Calculated properties

1. Si0.5Ge0.5(100) with Si–OH and Ge–H on every dimer, alternating sides along the dimer row, C atom (in C5H2F6O2; bonded to H and 2 C) of reacted hexafluoroacetylacetone (enol) (inserted into a surface Ge-Si bond), surface coverage 0.82 nm⁻²: PBEsol ΔSCF on r²SCAN+rVV10 geometries (remark: not checked against measurements; one random arrangement of the alloy; other products may be lower) C 1s binding energy shift vs. C bound to H and 2 C in gaseous hexafluoroacetylacetone -2.79 eV
2. clean NiAl(110), C atom (bonded to H and 2 C; one of 5 alike) of intact adsorbed phenol, surface coverage 1.08 nm⁻²: RPBE ΔSCF on r²SCAN+rVV10 geometries (remark: not checked against measurements) core-level C 1s binding-energy shift (relative to C bonded to H and 2 C in gaseous phenol, a mean over 5 such atoms, after adding the adsorbate-free surface's work function) -0.94 eV
3. hydroxylated α-Al2O3(0001) (15.3 bridging OH/nm²), C atom (in a molecule with no bond to the surface; bonded to O and Ru; one of 3 alike) of intact adsorbed tricarbonyl(2,3-dimethylbutadiene)ruthenium, surface coverage 0.73 nm⁻²: HSE06 ΔSCF on r²SCAN+rVV10 geometries (remark: not checked against measurements) core-level C 1s binding-energy shift (relative to C bonded to O and Ru in gaseous Ru(dmbd)(CO)3) -1.21 eV
4. adsorbate-free cubic-phase TaN(100) with structural distortion, C atom (bonded to 3 H and Si; one of 3 alike) of intact adsorbed SiHMe3, surface coverage 0.65 nm⁻²: RPBE ΔSCF on r²SCAN+rVV10 geometries (remark: not checked against measurements; the thin slab distorts; the surface is metastable, as it has a lower form; the slab is probably too thin, so it may be 0.4 eV off; at best metastable, as a reacted form is lower; the hole is probably overscreened in this small cell) core-level C 1s binding-energy shift (relative to C bonded to 3 H and Si in gaseous SiHMe3, after adding the adsorbate-free surface's work function) -1.25 eV
5. bare Al(111) surface, C atom (bonded to 3 H and C; one of 4 alike) of intact adsorbed Si(OEt)4, surface coverage 0.91 nm⁻²: RPBE ΔSCF on r²SCAN+rVV10 geometries (remark: not checked against measurements; the hole is probably overscreened in this small cell; a charge-transfer final state, so the main line may lie higher) core-level C 1s binding-energy shift (relative to C bonded to 3 H and C in gaseous Si(OEt)4, after adding the adsorbate-free surface's work function) -0.10 eV
6. (2×1)-reconstructed Ge(100) surface with each dimer atom capped by one H, C atom (in C2H5; bonded to 2 H and C, and to Ge of the surface) of the adsorbed product of the step Ge-H* + ZnEt2 → Ge-Et* + ZnHEt, surface coverage 0.78 nm⁻²: r²SCAN ΔSCF on r²SCAN+rVV10 geometries (remark: not checked against measurements; the product may have lower forms) C 1s BE shift relative to C bonded to 3 H and C in isolated gas-phase DEZ -1.64 eV, initial-state part of the C 1s shift (relative to C bonded to 3 H and C in gaseous ZnEt2) 0.90 eV, final-state C 1s core-level shift contribution relative to the C bonded to 3 H and C in free ZnEt2 molecules -2.54 eV
7. Ru(0001), with a full layer of H in fcc hollows, C atom (in C8H22N2Si; bonded to 3 H and C; C-C 1.52 Å; one of 5 alike) of reacted SiH2(NHtBu)2 (turned into C8H23N2Si (with H from the slab, on Ru)), coverage 0.63 per nm²: PBEsol ΔSCF on r²SCAN+rVV10 geometries (remark: not checked against measurements; other products may be lower; the hole is probably overscreened in this small cell) core-level C 1s binding-energy shift (relative to C bonded to 3 H and C in gaseous SiH2(NHtBu)2, after adding the adsorbate-free surface's work function) 0.12 eV
8. α-cristobalite SiO2(101) surface with 4.9 single silanol groups per nm², C atom (in C10H28GeO2SbSi2; bonded to 3 H and Si; one of 6 alike) of the adsorbed product of the step O-Ge(OEt)3* + Sb(SiMe3)3 → O-Ge(OEt)2(Sb(SiMe3)2)* + SiMe3(OEt) (earlier: Ge(OEt)4 binds at O-H and loses OEt as EtOH), surface coverage 0.61 nm⁻²: HSE06 ΔSCF on r²SCAN+rVV10 geometries (remark: not checked against measurements; the product may have lower forms; less sure, as electrons probably drifted into a level that the hole pulls down) core-level C 1s binding-energy shift (relative to C bonded to 3 H and Si in gaseous Sb(SiMe3)3) 0.15 eV